wurtzite AlN(0001) capacitor with short-circuited Au(111) electrodes, 8 cation planes thick, fcc Au strained to fit the film, abrupt single-domain model, at the interface that the polarization points toward; r2SCAN+rVV10 (remark: not checked against measurements; the electrode is strained by up to 6.6%); areal density of contacts from the film's Al to the electrode's Au 36.0 per nm²; shortest length of contacts from the film's Al to the electrode's Au 2.80 Å; mean length of contacts from the film's Al to the electrode's Au 2.86 Å